Formula	Symmetry	System	Theory	Remark	Result
Hf₂Pt₉Ga	#123	neutral platinum vacancy defect (site 2 of 4), supercell of 24 atoms	HISS	-	average DOS within approximately ±0.4 eV of the Fermi level 0.284 states/eV per atom
cinnabar-type cadmium telluride	-	substitutional molybdenum on the cadmium site, 1 out of 12	r²SCAN+rVV10	doubtful: it includes the strain energy of another functional's geometry	energy of substitution 2.56 eV
HfTiTaPd	#99	substitutional zirconium on the titanium site, 1 out of 8	HSE06	-	average DOS within approximately ±0.4 eV of the Fermi level 0.696 states/eV per atom
SrPtAuAl5	Imm2	(100) surface, 4.1 Å film	PBEsol	doubtful	average DOS within approximately ±0.2 eV of the Fermi level 0.701 states/eV per atom
ZrNi₂Sb	#194	substitutional aluminum on the nickel site, 1 out of 16	r2SCAN	-	average DOS within approximately ±0.4 eV of the Fermi level 0.464 states/eV per atom
Co₅Ni₄Ag₃	#8	-	PBEsol	-	atomic volume 12.0 Å³ per atom
GeSi₇C₇Sn	#8	neutral tin on the silicon site (site 2 of 7), 48-site supercell, all Δμ = 0 relative to the elemental phases	r2SCAN	-	defect formation enthalpy ΔHf 2.73 eV
Ba2SrCaS4	Cmmm	-	HSE06	-	elastic Debye temperature θD 302.7 K
Ti₃FeS₆	#163	neutral iron interstitial, supercell of 40 atoms	SCAN+rVV10	-	average DOS within approximately ±0.4 eV of the Fermi level 0.506 states/eV per atom; spin polarization near EF -50.38 %; total spin moment ms of the cell 17.91 μB; maximum local spin moment 3.390 μB
diiron silicide (Fe₂Si)	#164	substitutional osmium on the iron site (next to 8 Fe), 1 out of 24	SCAN+rVV10	doubtful: the run may have ended in a false, metastable or unconverged electronic or spin state	average DOS within approximately ±0.4 eV of the Fermi level 0.666 states/eV per atom; spin polarization near EF -29.01 %; total spin moment ms of the cell 44.27 μB; maximum local spin moment 2.734 μB
Ac₃O₄I	#123	-	revPBE0	-	theoretical maximum bandgap in the neighbourhood of the Fermi energy 4.665 eV; theoretical gap between the highest occupied and lowest unoccupied levels 4.665 eV
Cr3B2	P4/mbm	(101) surface, 7.6 Å film	HSE06	-	electron work function 4.22 eV
ReAl₁₂	#204	-	HISS	-	average DOS within approximately ±0.4 eV of the Fermi level 0.180 states/eV per atom
Ti₅AuIn₄	#123	neutral indium vacancy defect (site 1 of 2), supercell of 40 atoms	PBEsol	-	average DOS within approximately ±0.4 eV of the Fermi level 1.004 states/eV per atom
GaAl₄As₂Sb₃	#8	-	r2SCAN	-	median optical excitation energy 4.153 eV
SnGe₄Si	#6	neutral silicon on the tin site (next to 4 Ge), 24-site supercell, all Δμ = 0 relative to the elemental phases	PBEsol	-	defect formation enthalpy ΔHf -0.04 eV
palladium(II) selenide (PdSe)	#131	(101)-oriented surface, 6.3 Å thick layer	PBEsol	-	CBM depth below vacuum 4.99 eV
CrNiP	#62	-	PET-OMat-S (machine-learned potential)	not the ground state	atomic volume 11.5 Å³ per atom
Ni₂AgCuIn₈	#89	substitutional gold on the nickel site (site 2 of 2), 1 out of 4	r2SCAN	-	average DOS within approximately ±0.4 eV of the Fermi level 0.411 states/eV per atom
TaNbNi	#70	(100)-oriented surface, 3.8 Å thick layer	HSE06	-	electron work function 4.34 eV
vanadium dioxide(R)	-	substitutional fluorine on the oxygen site, 1 out of 16	r2SCAN	-	unit cell dimension a 4.556 angstrom; unit-cell parameter c 2.863 angstrom; average nearest-neighbor distance at the 3-coordinate dopant site 2.127 angstrom; lattice volume change on a per-atom basis 1.805 %
CaNi₂Ga₂	#139	-	HSE06	-	average DOS within approximately ±0.2 eV of the Fermi level 0.433 states/eV per atom
VPt₄	#87	(110)-oriented surface, 8.7 Å thick layer	HSE06	-	electron work function 5.03 eV
Ag₂SiSe₃	#14	(010)-oriented surface, 3.4 Å thick layer	r²SCAN+rVV10	-	CBM depth below vacuum 3.53 eV